LAK on r2SCAN geometries gives an O atom (bonded to 2 In and 2 Ga at 1.91 to 2.22 Å) in amorphous InGaZnO4 generated with a cooling rate of 3 K/ps (no defects, quench #3) (remark: such values missed their lab check; a learned potential made the glass; the sign means little, as η is near 1) an oxygen-17 quadrupolar coupling C_Q of -2.86 MHz. LAK on r2SCAN geometries predicts that an O atom (bonded to 1 In and 2 Ga; 3.88 Å from the defect) at an O vacancy (charge +2; the missing O was bonded to 3 In and 1 Ga; nearest metals Ga at 2.1 Å, In at 2.2 Å, In at 2.6 Å, In at 2.6 Å and Ga at 3.3 Å) in amorphous indium gallium oxide with an atomic In:Ga ratio of 2:1 (remark: such values missed their lab check; a learned potential made the glass) has an oxygen-17 quadrupolar coupling C_Q of 3.88 MHz. r²SCAN gives an O atom (bonded to 3 Ga; 2.56 Å from the defect) at an O vacancy (charge 0; the missing O was bonded to 3 Ga; nearest metals Ga at 1.5 Å, Ga at 1.7 Å, Ga at 2.0 Å, Ga at 2.8 Å and Ga at 3.1 Å) in a-Ga2O3 (remark: such values missed their lab check; a learned potential made the glass) an oxygen-17 quadrupolar coupling C_Q of 6.79 MHz and an electric field gradient asymmetry parameter of 0.25. HSE06 on r2SCAN geometries gives an O atom (bonded to 1 In, 1 Ga and 1 Zn; 3.63 Å from the defect) at an O vacancy (charge +2; the missing O was bonded to 1 In, 1 Ga and 1 Zn; nearest metals Ga at 2.1 Å, Zn at 2.1 Å, In at 2.3 Å, In at 3.7 Å and In at 3.8 Å) in non-crystalline In–Ga–Zn oxide with [In]:[Ga]:[Zn] = 2:1:1 (remark: such values missed their lab check; a learned potential made the glass) an oxygen-17 quadrupolar coupling C_Q of 4.23 MHz. r2SCAN with semicore states predicts that an O atom (bonded to 1 In, 1 Ga and 1 Zn at 1.82 to 2.25 Å) in non-crystalline In–Ga–Zn oxide with [In]:[Ga]:[Zn] = 3:1:2 (no defects, quench #4) (remark: such values missed their lab check; a learned potential made the glass) has an oxygen-17 quadrupolar coupling C_Q of 5.18 MHz. LAK on r2SCAN geometries gives an O atom (bonded to 2 In and 1 Ga; 2.71 Å from the defect) at an O vacancy (charge +2; the missing O was bonded to 2 In, 1 Ga and 1 Zn; nearest metals Zn at 2.0 Å, In at 2.2 Å, Ga at 2.3 Å, In at 2.6 Å and Zn at 3.1 Å) in non-crystalline In–Ga–Zn oxide with [In]:[Ga]:[Zn] = 4:2:3 (remark: such values missed their lab check; a learned potential made the glass) an oxygen-17 quadrupolar coupling C_Q of 4.50 MHz. HSE06 on r2SCAN geometries predicts that an O atom (bonded to 3 In at 2.05 to 2.19 Å) in amorphous In-Ga-Zn oxide (In:Ga:Zn = 5:1:3) (defect-free, quenched sample 3) (remark: such values missed their lab check; a learned potential made the glass) has an oxygen-17 quadrupolar coupling C_Q of 6.43 MHz. HSE06 on r2SCAN geometries gives an O atom (bonded to 1 In, 2 Ga and 1 Zn at 1.88 to 2.42 Å) in amorphous In-Ga-Zn oxide (In:Ga:Zn = 3:2:1) (defect-free, quenched sample 1) (remark: such values missed their lab check; a learned potential made the glass) an oxygen-17 quadrupolar coupling C_Q of 4.77 MHz. HSE06 on r2SCAN geometries predicts that an O atom (neighbours Zn at 2.01 Å (which has 5 O), In at 2.12 Å (6 O), In at 2.17 Å (6 O), In at 2.23 Å (5 O); 2.52 Å from the defect) at an O vacancy holding two H (charge 0; as two H on metals; the missing O was bonded to 1 In, 1 Ga and 1 Zn; nearest metals Zn at 1.9 Å, Ga at 1.9 Å, In at 2.3 Å, Zn at 3.4 Å and Zn at 3.5 Å) in amorphous In-Ga-Zn oxide (In:Ga:Zn = 5:1:6) (remark: such values missed their lab check; a learned potential made the glass) has an oxygen-17 quadrupolar coupling C_Q of -1.51 MHz and an electric field gradient asymmetry parameter of 0.19. HSE06 on r2SCAN geometries predicts that an O atom (of a hydroxyl; neighbours Ga at 2.08 Å (which has 5 O), In at 2.23 Å (6 O), In at 2.33 Å (5 O); H at 0.973 Å; 0.97 Å from the defect) at interstitial H (charge +1; as a hydroxyl; nearest metals Ga at 2.5 Å, In at 2.7 Å, Ga at 2.8 Å, Zn at 2.8 Å and In at 2.9 Å) in non-crystalline In–Ga–Zn oxide with [In]:[Ga]:[Zn] = 2:2:1 (remark: such values missed their lab check; a learned potential made the glass) has an oxygen-17 quadrupolar coupling C_Q of -6.58 MHz and an electric field gradient asymmetry parameter of 0.16. HSE06 on r2SCAN geometries predicts that an O atom (bonded to 2 In, 1 Ga and 1 Zn; 2.68 Å from the defect) at interstitial H (charge -1; as a hydroxyl; nearest metals Zn at 2.4 Å, Ga at 2.5 Å, Ga at 2.6 Å, In at 2.8 Å and Ga at 2.8 Å) in non-crystalline In–Ga–Zn oxide with [In]:[Ga]:[Zn] = 2:1:2 (remark: such values missed their lab check; a learned potential made the glass; the structure isn't a minimum in HSE06; it may ionize in a larger cell; metals trap two of the electrons, and in HSE06 such forms are almost never as stable as charge +1; includes a lasting rearrangement of the glass) has an oxygen-17 quadrupolar coupling C_Q of -2.85 MHz. r²SCAN gives an O atom (bonded to 2 In and 2 Zn; 2.96 Å from the defect) at interstitial H (charge -1; as a hydroxyl; nearest metals Zn at 2.3 Å, Zn at 2.4 Å, Zn at 2.5 Å, In at 2.8 Å and Zn at 3.0 Å) in amorphous indium zinc oxide with an atomic In:Zn ratio of 1:2 (remark: such values missed their lab check; a learned potential made the glass; metals trap two of the electrons, and in HSE06 such forms are almost never as stable as charge +1) an oxygen-17 quadrupolar coupling C_Q of 3.32 MHz and an electric field gradient asymmetry parameter of 0.55. r²SCAN predicts that an O atom (neighbours Ga at 1.82 Å (which has 4 O), In at 2.11 Å (6 O), In at 2.14 Å (6 O); 3.88 Å from the defect) at an O vacancy (charge 0; the missing O was bonded to 1 In and 2 Ga; nearest metals Ga at 1.6 Å, Ga at 1.8 Å, In at 2.2 Å, Ga at 3.2 Å and Ga at 3.5 Å) in amorphous indium gallium oxide with an atomic In:Ga ratio of 1:2 (remark: such values missed their lab check; a learned potential made the glass) has an oxygen-17 quadrupolar coupling C_Q of 5.05 MHz and an electric field gradient asymmetry parameter of 0.76. r²SCAN gives an O atom (bonded to 1 In and 2 Ga at 1.85 to 2.19 Å) in amorphous indium gallium oxide with an atomic In:Ga ratio of 3:1 (no defects, quench #4) (remark: such values missed their lab check; a learned potential made the glass) an oxygen-17 quadrupolar coupling C_Q of -4.84 MHz and an electric field gradient asymmetry parameter of 0.29. LAK on r2SCAN geometries predicts that an O atom (bonded to 2 In and 2 Ga; 3.51 Å from the defect) at interstitial H (charge -1; as H on metal; nearest metals Ga at 1.7 Å, In at 2.0 Å, Ga at 3.1 Å, Ga at 3.2 Å and Ga at 3.2 Å) in amorphous In-Ga oxide (In:Ga = 1:5) (remark: such values missed their lab check; a learned potential made the glass; usually not the lowest form at this charge; includes a lasting rearrangement of the glass; the sign means little, as η is near 1) has an oxygen-17 quadrupolar coupling C_Q of -2.37 MHz. HSE06 on r2SCAN geometries predicts that an O atom (bonded to 2 In and 2 Zn at 1.97 to 2.36 Å) in amorphous In-Ga-Zn oxide (In:Ga:Zn = 2:1:3) (defect-free, quenched sample 1) (remark: such values missed their lab check; a learned potential made the glass) has an oxygen-17 quadrupolar coupling C_Q of 2.63 MHz. r2SCAN with semicore states predicts that an O atom (bonded to 4 In at 2.09 to 2.52 Å) in a-In2O3 (no defects, quench #1) (remark: such values missed their lab check; a learned potential made the glass) has an oxygen-17 quadrupolar coupling C_Q of 2.33 MHz. HSE06 on r2SCAN geometries gives an O atom (bonded to 3 In; to 4 In without the defect; 2.44 Å from the defect) at an O vacancy holding one H (charge -1; as H on metal; the missing O was bonded to 3 In and 1 Ga; nearest metals Ga at 1.4 Å, In at 2.0 Å, In at 2.5 Å, In at 3.6 Å and Ga at 3.9 Å) in non-crystalline In–Ga–Zn oxide with [In]:[Ga]:[Zn] = 3:1:1 (remark: such values missed their lab check; a learned potential made the glass; metals trap two of the electrons, and in HSE06 such forms are almost never as stable as charge +1) an oxygen-17 quadrupolar coupling C_Q of 2.08 MHz. r²SCAN predicts that an O atom (bonded to 1 Ga and 3 Zn at 1.86 to 2.38 Å) in amorphous gallium zinc oxide with an atomic Ga:Zn ratio of 1:5 (no defects, quench #2) (remark: such values missed their lab check; a learned potential made the glass) has an oxygen-17 quadrupolar coupling C_Q of 4.29 MHz and an electric field gradient asymmetry parameter of 0.21. HSE06 on r2SCAN geometries gives an O atom (bonded to 2 In and 2 Zn; 3.13 Å from the defect) at interstitial H (charge -1; as H on metal; nearest metals Zn at 1.8 Å, Zn at 1.9 Å, In at 2.1 Å, Zn at 2.9 Å and Zn at 3.0 Å) in amorphous indium zinc oxide with an atomic In:Zn ratio of 1:3 (remark: such values missed their lab check; a learned potential made the glass; usually not the lowest form at this charge) an oxygen-17 quadrupolar coupling C_Q of -1.49 MHz. r²SCAN gives an O atom (bonded to 1 In, 2 Ga and 1 Zn; 3.08 Å from the defect) at an O vacancy (charge 0; the missing O was bonded to 2 Ga and 1 Zn; nearest metals Ga at 1.5 Å, Ga at 1.6 Å, Zn at 2.1 Å, Zn at 3.4 Å and Ga at 3.5 Å) in amorphous In-Ga-Zn oxide (In:Ga:Zn = 1:2:1) (remark: such values missed their lab check; a learned potential made the glass) an oxygen-17 quadrupolar coupling C_Q of 1.51 MHz and an electric field gradient asymmetry parameter of 0.49. HSE06 on r2SCAN geometries predicts that an O atom (bonded to 3 Ga at 1.87 to 2.04 Å) in non-crystalline In–Ga–Zn oxide with [In]:[Ga]:[Zn] = 1:3:2 (no defects, quench #2) (remark: such values missed their lab check; a learned potential made the glass) has an oxygen-17 quadrupolar coupling C_Q of 4.65 MHz. HSE06 on r2SCAN geometries predicts that an O atom (bonded to 2 Ga and 1 Zn; 3.22 Å from the defect) at interstitial H (charge +1; as a hydroxyl; nearest metals Ga at 2.4 Å, In at 2.6 Å, In at 2.6 Å, Zn at 2.7 Å and Zn at 2.9 Å) in amorphous In-Ga-Zn oxide (In:Ga:Zn = 1:3:6) (remark: such values missed their lab check; a learned potential made the glass) has an oxygen-17 quadrupolar coupling C_Q of 5.24 MHz. r²SCAN predicts that an O atom (bonded to 1 In and 2 Ga; 3.08 Å from the defect) at an O vacancy (charge +2; the missing O was bonded to 3 In and 1 Ga; nearest metals In at 2.2 Å, Ga at 2.3 Å, In at 2.5 Å, In at 2.6 Å and Ga at 3.8 Å) in amorphous indium gallium oxide with an atomic In:Ga ratio of 1:1 (remark: such values missed their lab check; a learned potential made the glass; the sign means little, as η is near 1) has an oxygen-17 quadrupolar coupling C_Q of 4.17 MHz and an electric field gradient asymmetry parameter of 0.96.